1. α-cristobalite SiO2(101) with 4.9 single silanols per nm², loss peak (mostly the umbrella of CH3 bonded to Si) in the infrared difference spectrum (after less before, reacting groups only, field normal to the surface, 20 cm-1 line width) of the step O-SiMe3* + HfCl4 → O-HfCl3* + SiMe3Cl (earlier: SiMe3(NMe2) binds at O-H and loses NMe2 as HNMe2), 1.6 nm² cell: r2SCAN+rVV10 (remark: not checked against measurements; the product may have lower forms) infrared intensity lost (per cell, as that of one line of the same height) 15 km/mol